[ωB97M-V//ωB97X-D3(BJ)] gaseous Ni(OH)(hfac)⁺, cation of: (hexafluoroacetylacetonato)(hydroxo)nickel (remark: a ground state's spin is unsure; spin-contaminated): GS spin multiplicity = 2
[ωB97M-V//ωB97X-D3(BJ)] gaseous CrCp(CO)(NO)⁺, cation of: carbonyl(cyclopentadienyl)(nitrosyl)chromium (remark: a ground state's spin is unsure; spin-contaminated): GS spin multiplicity = 2
[ωB97M-V//ωB97X-D3(BJ)] gaseous Cr(C6H6)(CO)3⁻, anion of: (benzene)tricarbonylchromium (remark: the ion is at best metastable): GS spin multiplicity = 2